DFT results

lithium indium ditelluride (LiInTe2) (P3m1, no. 156) / DFT-PBEsol / a-axis lattice constant 4.505 Å / unit-cell edge length c 7.276 Å / mass density 4.895 g/cm³ / avg. NN distance rNN 2.710 Å / closest atom–atom distance 2.640 Å [expt.: LiInTe2 (tetragonal, I-42d): density = 4.87 g/cm³]
Mg4GeSiO8 (P3m1, no. 156) / DFT (r2SCAN) / a-axis lattice constant 5.955 Å / unit-cell edge length c 4.856 Å
SiGe (P3m1), Al substituting for Si, 1 in 18 / DFT-PBE / a-axis lattice constant 3.960 Å / unit-cell edge length c 6.533 Å / average distance from the dopant site to its 4 nearest neighbors 2.471 Å / relative change in mean atomic volume 0.539 %
CuNiSeTe (R3m) / DFT-PBEsol / a-axis lattice constant 3.650 Å / unit-cell edge length c 17.76 Å / mass density 7.992 g/cm³ / avg. NN distance rNN 2.511 Å / closest atom–atom distance 2.462 Å
Ta3NbN4O4 (Cm, no. 8) / DFT (r2SCAN) / a-axis lattice constant 13.05 Å / lattice parameter b 3.858 Å / unit-cell edge length c 6.733 Å / β (conventional cell) 107.7 degrees
CoNiSi4 (P-1, no. 2) / DFT-PBEsol / a-axis lattice constant 3.769 Å / lattice parameter b 6.531 Å / unit-cell edge length c 6.535 Å
FeCo2Pt (C2/m, no. 12) / DFT (LDA) / a-axis lattice constant 8.326 Å / lattice parameter b 2.580 Å / unit-cell edge length c 4.397 Å / β (conventional cell) 101.0 degrees
MnNiP (P-62m), Cu substituting for Ni, 11.1% Cu / DFT-PBEsol / a-axis lattice constant 5.806 Å / unit-cell edge length c 3.386 Å / average distance from the dopant site to its 4 nearest neighbors 2.273 Å / relative change in mean atomic volume 0.368 %
rhombohedral tetraaluminium tricarbide, with +1.5% equibiaxial strain applied parallel to (0001) / DFT-PBEsol / a-axis lattice constant 3.389 Å / unit-cell edge length c 24.89 Å [expt.: unstrained Al4C3 (D7_1 type, R-3m): a = 3.33, c = 24.98 Å]
V2FePd (P4/mmm) / DFT-PBE / a-axis lattice constant 2.702 Å / unit-cell edge length c 7.116 Å / mass density 8.441 g/cm³ / avg. NN distance rNN 2.529 Å / closest atom–atom distance 2.472 Å
ZrGa3 (I4/mmm), Sc substituting for Zr, 1 in 9 / DFT-PBEsol / a-axis lattice constant 3.871 Å / unit-cell edge length c 9.029 Å / average distance from the dopant site to its 12 nearest neighbors 2.889 Å / relative change in mean atomic volume 0.034 %
magnesium ferrite (MgFe2O4) (I4_1/amd, no. 141) / DFT-PBEsol / a-axis lattice constant 5.908 Å / unit-cell edge length c 8.591 Å